Computed values

1. single adsorbed cobalt atom on (110)-oriented tantalum strained 1.5% in biaxial tension: r²SCAN+rVV10 (remark: functionals disagree on its spin) adatom–Ta bond length (shortest) at the lowest-barrier diffusion transition state 2.41 angstrom, height h at the TS of the most favorable hop, above the top atom of the clean surface 1.85 angstrom, net Bader charge at the saddle point of the lowest-energy hopping path -0.47 e, size of the adatom's Hirshfeld spin moment at the activated state of the easiest hop 1.85 μ_B